Computed values

| Formula | Symmetry | Functional | ΔEf [eV atom⁻¹] |
|---|---|---|---|
| WAsBr | P-6m2 | PBE+D3(BJ) | 0.17 |
| TaPtS2Se2 | C2/m | LDA | -0.64 |